First-principles data

Crystal  Case  Theory  Remark  Result
M-phase (P21/c) HfO2 (-111) film with 6 layers of metal ions and vacuum on both sides  bare, doped with 1 Y for Hf and 1 interstitial H per 44 Å² cell, dopants in the second cation layer  r2SCAN+rVV10  not checked against measurements  solution energy (taking up bixbyite Y2O3 and H2O and giving off monoclinic HfO2) 0.132 eV per Y; E_vac offset change vs. undoped film (dopant-side face − far face) 0.06 eV
unsupported 6-cation-layer (100) slab cleaved from ferroelectric o-Hf0.5Zr0.5O2 (Pca21)  polar axis c, Hf and Zr in alternate planes, 1×2 cell, bare, doped with 2 Y for Hf and 1 O vacancy per 51 Å² cell, dopants in the middle layers  LDA on r2SCAN+rVV10 geometries  not checked against measurements; the doped film is only metastable  dissolution energy of bixbyite Y2O3 with displaced host cations forming monoclinic HfO2 0.444 eV per Y